First-principles data

DFT (r2SCAN) predicts that NaYW2O8 in I-4, No. 82 has a density of 6.66 g/cm³, an energy above competing phases of -25 meV/atom and a cohesive energy of 6.40 eV/atom. revTPSS gives W5Al in Cmmm, No. 65 a formation energy of 0.1 eV/atom. Boltzmann equation in r2SCAN predicts that Th2C2Te in C2/c, No. 15 has a share of the lattice thermal conductivity that is tunnelling between modes at 300 K by the Boltzmann equation in r2SCAN of 1.00 % and a mean width of the phonons, as a share of their frequency, in r2SCAN at 300 K of 0.7 %. isotropic Eliashberg theory in r2SCAN predicts that TiVC2 in R-3m, No. 166 has a superconducting temperature by isotropic Eliashberg theory of 4.8 K. HSE06+D3 gives ZB indium phosphide a formation energy of -0.3 eV/atom. In the lab, it shows a formation enthalpy of -88.7 kJ/mol, or -0.46 eV/atom (298 K). hybrid DFT (HSE06) predicts that Ga4SnSb2S in I-42m, No. 121 has a theoretical band gap of 0.8 eV. r2SCAN+D4 predicts that gallium telluride (GaTe) in R3m, No. 160 has a lattice thermal conductivity in its best direction at 300 K by the Boltzmann equation in r2SCAN of 18.53 W/(m K). ensemble Monte Carlo (on r2SCAN's valleys corrected by HSE06) predicts that MgGa2SnN4 in Pmn2_1, No. 31 (bands: hse06, direction: fastest, kelvin: 300, field: 300, length: 50) has a mean velocity of electrons over their first 50 nm at 300 kV/cm of 3.88 10⁷ cm/s and an electron mobility along the field by Monte Carlo of 2100 cm²/(V s). DFT (r2SCAN) gives LaNi5H7 in Cmc2_1, No. 36 a density of 6.84 g/cm³, a cohesive energy of 3.60 eV/atom and a states at Fermi level of 0.362 per eV per atom. r2SCAN+rVV10 predicts that CdIn2GeN4 in I-42m, No. 121 has a net magnetic moment of 0.0 μB/atom. PBEsol+DMFT at 600 K with no U on the anions, paramagnetic, at long wavelengths gives MnAlGeO5 in Pnnm, No. 58 a long-wave refractive index by DMFT of 1.884. r2SCANh predicts that ordered HgSe0.75S0.25 in P-43m, No. 215 has a formation energy of -0.3 eV/atom.